compound & system & functional & remark & result \\
\hline
InGaZnO$_4$ (amorphous) & O atom (bonded to 2 In, 1 Ga and 1 Zn; 2.99 Å from the defect) at interstitial H (charge +1; as a hydroxyl; nearest metals Ga at 2.4 Å, Ga at 2.5 Å, Zn at 2.7 Å, Ga at 3.0 Å and Ga at 3.1 Å) & LAK on r2SCAN geometries & such values missed their lab check; a learned potential made the glass & quadrupole coupling C_Q of ¹⁷O -3.27 MHz \\
amorphous In-Zn mixed oxide with a molar In-to-Zn ratio of 1:1 & O atom (bonded to 1 In and 3 Zn; 2.74 Å from the defect) at interstitial H (charge -1; as H on metal; nearest metals Zn at 1.8 Å, In at 1.9 Å, Zn at 2.0 Å, Zn at 3.0 Å and In at 3.1 Å) & HSE06 on r2SCAN geometries & such values missed their lab check; a learned potential made the glass; it may ionize in a larger cell; usually not the lowest form at this charge; the sign means little, as η is near 1 & quadrupole coupling C_Q of ¹⁷O 2.47 MHz \\
amorphous In-Ga-Zn-O (In:Ga:Zn = 1:2:1) & O atom (bonded to 2 In and 2 Zn; 3.80 Å from the defect) at interstitial H (charge -1; as a hydroxyl; nearest metals Ga at 2.5 Å, Ga at 2.6 Å, Ga at 2.6 Å, Ga at 2.6 Å and In at 2.6 Å) & r2SCAN meta-GGA & such values missed their lab check; a learned potential made the glass; metals trap two of the electrons, and in HSE06 such forms are almost never as stable as charge +1 & quadrupole coupling C_Q of ¹⁷O -1.44 MHz; field-gradient asymmetry η 0.71 \\
amorphous Ga-Zn mixed oxide with a molar Ga-to-Zn ratio of 1:5 & O atom (bonded to 1 Ga and 2 Zn; 3.06 Å from the defect) at interstitial H (charge +1; as a hydroxyl; nearest metals Zn at 2.4 Å, Zn at 2.6 Å, Zn at 2.6 Å, Zn at 3.0 Å and Ga at 3.0 Å) & LAK on r2SCAN geometries & such values missed their lab check; a learned potential made the glass & quadrupole coupling C_Q of ¹⁷O -4.19 MHz \\
amorphous In-Ga-Zn-O (In:Ga:Zn = 3:1:2) & O atom (bonded to 1 In, 1 Ga and 1 Zn; 3.39 Å from the defect) at interstitial H (charge +1; as a hydroxyl; nearest metals Zn at 2.3 Å, Zn at 2.3 Å, In at 2.6 Å, In at 2.9 Å and In at 3.0 Å) & LAK on r2SCAN geometries & such values missed their lab check; a learned potential made the glass & quadrupole coupling C_Q of ¹⁷O 5.00 MHz \\
amorphous Ga-Zn mixed oxide with a molar Ga-to-Zn ratio of 2:1 & O atom (bonded to 3 Ga at 1.85 to 1.97 Å), undefected host, quenched structure no. 2 & r2SCAN with semicore states & such values missed their lab check; a learned potential made the glass & quadrupole coupling C_Q of ¹⁷O 5.14 MHz \\
Ga$_2$O$_3$ (amorphous) & O atom (bonded to 3 Ga; 1.67 Å from the defect) at an O vacancy (charge +2; the missing O was bonded to 3 Ga; nearest metals Ga at 1.7 Å, Ga at 2.0 Å, Ga at 2.0 Å, Ga at 3.0 Å and Ga at 3.5 Å) & LAK on r2SCAN geometries & such values missed their lab check; a learned potential made the glass; includes a lasting rearrangement of the glass & quadrupole coupling C_Q of ¹⁷O 5.17 MHz \\
amorphous In-Ga-Zn oxide (In:Ga:Zn = 10:1:1) & O atom (bonded to 3 In and 1 Ga; 2.69 Å from the defect) at an O vacancy holding two H (charge 0; as two H on metals; the missing O was bonded to 2 In, 1 Ga and 1 Zn; nearest metals Ga at 2.2 Å, Zn at 2.2 Å, In at 2.2 Å, In at 2.3 Å and In at 3.6 Å) & HSE06 on r2SCAN geometries & such values missed their lab check; a learned potential made the glass & quadrupole coupling C_Q of ¹⁷O 2.87 MHz \\
amorphous In-Ga-Zn-O (In:Ga:Zn = 1:3:2) & O atom (bonded to 1 In, 1 Ga and 2 Zn at 1.82 to 2.17 Å), undefected host, quenched structure no. 2 & LAK on r2SCAN geometries & such values missed their lab check; a learned potential made the glass & quadrupole coupling C_Q of ¹⁷O -2.96 MHz \\
amorphous In-Ga-Zn-O (In:Ga:Zn = 2:2:1) & O atom (bonded to 2 Ga and 1 Zn; 2.87 Å from the defect) at interstitial H (charge -1; as H on metal; nearest metals Ga at 1.6 Å, In at 2.5 Å, Zn at 3.3 Å, Zn at 3.3 Å and In at 3.3 Å) & HSE06 on r2SCAN geometries & such values missed their lab check; a learned potential made the glass; usually not the lowest form at this charge & quadrupole coupling C_Q of ¹⁷O -3.74 MHz \\
amorphous Ga-Zn mixed oxide with a molar Ga-to-Zn ratio of 1:2 & O atom (bonded to 1 Ga and 2 Zn; 3.70 Å from the defect) at an O vacancy holding one H (charge -1; as H on metal; the missing O was bonded to 2 Ga and 1 Zn; nearest metals Zn at 1.6 Å, Ga at 1.8 Å, Zn at 3.0 Å, Ga at 3.2 Å and Zn at 3.3 Å) & HSE06 on r2SCAN geometries & such values missed their lab check; a learned potential made the glass; metals trap two of the electrons, and in HSE06 such forms are almost never as stable as charge +1 & quadrupole coupling C_Q of ¹⁷O 5.24 MHz \\
amorphous In-Ga oxide (In:Ga = 3:1) & O atom (bonded to 2 In and 1 Ga; 2.34 Å from the defect) at interstitial H (charge -1; as H on metal; nearest metals In at 1.8 Å, In at 2.0 Å, Ga at 2.8 Å, In at 3.0 Å and Ga at 3.7 Å) & HSE06 on r2SCAN geometries & such values missed their lab check; a learned potential made the glass; usually not the lowest form at this charge & quadrupole coupling C_Q of ¹⁷O 3.23 MHz \\
amorphous In-Ga-Zn oxide (In:Ga:Zn = 1:1:4) & O atom (bonded to 2 In, 1 Ga and 1 Zn at 1.82 to 2.57 Å), defect-free, quenched sample 4 & r2SCAN meta-GGA & such values missed their lab check; a learned potential made the glass & quadrupole coupling C_Q of ¹⁷O 3.60 MHz; field-gradient asymmetry η 0.61 \\
amorphous In-Ga-Zn oxide (In:Ga:Zn = 2:1:1) & O atom (bonded to 3 In and 1 Ga; to 2 In and 1 Ga without the defect; 2.68 Å from the defect) at interstitial H (charge -1; as H on metal; nearest metals In at 1.8 Å, Ga at 2.4 Å, In at 2.6 Å, In at 3.2 Å and Zn at 3.4 Å) & LAK on r2SCAN geometries & such values missed their lab check; a learned potential made the glass; usually not the lowest form at this charge; includes a lasting rearrangement of the glass & quadrupole coupling C_Q of ¹⁷O 3.88 MHz \\
amorphous Ga-Zn mixed oxide with a molar Ga-to-Zn ratio of 5:1 & O atom (bonded to 1 Ga and 3 Zn at 1.85 to 2.08 Å), undefected host, quenched structure no. 1 & LAK on r2SCAN geometries & such values missed their lab check; a learned potential made the glass & quadrupole coupling C_Q of ¹⁷O 2.70 MHz \\
amorphous In-Ga-Zn oxide (In:Ga:Zn = 2:1:2) & O atom (bonded to 2 In and 1 Zn; 2.72 Å from the defect) at interstitial H (charge -1; as a hydroxyl; nearest metals Zn at 2.3 Å, In at 2.5 Å, Zn at 2.5 Å, In at 2.6 Å and Ga at 2.7 Å) & HSE06 on r2SCAN geometries & such values missed their lab check; a learned potential made the glass; it may ionize in a larger cell; metals trap two of the electrons, and in HSE06 such forms are almost never as stable as charge +1; includes a lasting rearrangement of the glass & quadrupole coupling C_Q of ¹⁷O 5.32 MHz \\
amorphous In-Ga mixed oxide with a molar In-to-Ga ratio of 1:2 & O atom (bonded to 3 Ga at 1.83 to 2.02 Å), undefected host, quenched structure no. 2 & HSE06 on r2SCAN geometries & such values missed their lab check; a learned potential made the glass & quadrupole coupling C_Q of ¹⁷O -6.17 MHz \\
amorphous In-Ga-Zn oxide (In:Ga:Zn = 1:1:2) & O atom (bonded to 1 Ga and 2 Zn; 2.77 Å from the defect) at interstitial H (charge -1; as H on metal; nearest metals Zn at 1.7 Å, Zn at 1.7 Å, Zn at 2.7 Å, In at 2.9 Å and Zn at 3.0 Å) & r2SCAN meta-GGA & such values missed their lab check; a learned potential made the glass; usually not the lowest form at this charge & quadrupole coupling C_Q of ¹⁷O 4.44 MHz; field-gradient asymmetry η 0.84 \\
amorphous In-Ga oxide (In:Ga = 1:5) & O atom (bonded to 3 Ga; to 4 Ga without the defect; 3.15 Å from the defect) at an O vacancy holding two H (charge 0; as two H on metals; the missing O was bonded to 1 In and 3 Ga; nearest metals Ga at 2.1 Å, Ga at 2.1 Å, In at 2.3 Å, Ga at 2.8 Å and In at 3.5 Å) & r2SCAN meta-GGA & such values missed their lab check; a learned potential made the glass & quadrupole coupling C_Q of ¹⁷O 4.57 MHz; field-gradient asymmetry η 0.86 \\
amorphous In-Ga-Zn-O (In:Ga:Zn = 4:1:1) & O atom (bonded to 2 In and 2 Ga; 2.90 Å from the defect) at an O vacancy holding one H (charge -1; as H on metal; the missing O was bonded to 2 In and 2 Ga; nearest metals Ga at 1.8 Å, Ga at 2.2 Å, In at 2.3 Å, In at 2.3 Å and Ga at 3.4 Å) & r2SCAN meta-GGA & such values missed their lab check; a learned potential made the glass; the structure isn't a minimum in HSE06; it may ionize in a larger cell; metals trap two of the electrons, and in HSE06 such forms are almost never as stable as charge +1 & quadrupole coupling C_Q of ¹⁷O -2.37 MHz; field-gradient asymmetry η 0.47 \\
amorphous In-Ga-Zn-O (In:Ga:Zn = 4:2:3) & O atom (bonded to 1 In, 1 Ga and 2 Zn at 1.96 to 2.13 Å), undefected host, quenched structure no. 6 & HSE06 on r2SCAN geometries & such values missed their lab check; a learned potential made the glass & quadrupole coupling C_Q of ¹⁷O 2.00 MHz \\
amorphous In-Ga-Zn oxide (In:Ga:Zn = 1:3:6) & O atom (bonded to 1 In, 1 Ga and 1 Zn; 2.71 Å from the defect) at interstitial H (charge +1; as a hydroxyl; nearest metals Zn at 2.5 Å, In at 2.5 Å, Zn at 2.8 Å, In at 2.8 Å and Zn at 2.8 Å) & r2SCAN meta-GGA & such values missed their lab check; a learned potential made the glass & quadrupole coupling C_Q of ¹⁷O 4.39 MHz; field-gradient asymmetry η 0.33 \\
amorphous In-Ga-Zn-O (In:Ga:Zn = 5:1:6) & O atom (bonded to 2 In and 2 Zn; to 1 In and 2 Zn without the defect; 2.82 Å from the defect) at interstitial H (charge -1; as a hydroxyl; nearest metals In at 2.5 Å, In at 2.6 Å, Zn at 2.6 Å, Zn at 2.7 Å and In at 2.9 Å) & LAK on r2SCAN geometries & such values missed their lab check; a learned potential made the glass; it may ionize in a larger cell; metals trap two of the electrons, and in HSE06 such forms are almost never as stable as charge +1; includes a lasting rearrangement of the glass; the sign means little, as η is near 1 & quadrupole coupling C_Q of ¹⁷O 2.49 MHz \\
amorphous In-Ga mixed oxide with a molar In-to-Ga ratio of 1:1 & O atom (bonded to 2 In and 1 Ga; 3.16 Å from the defect) at interstitial H (charge -1; as H on metal; nearest metals In at 1.8 Å, Ga at 2.7 Å, In at 2.8 Å, Ga at 2.9 Å and Ga at 3.1 Å) & r2SCAN meta-GGA & such values missed their lab check; a learned potential made the glass; usually not the lowest form at this charge & quadrupole coupling C_Q of ¹⁷O 5.22 MHz; field-gradient asymmetry η 0.59 \\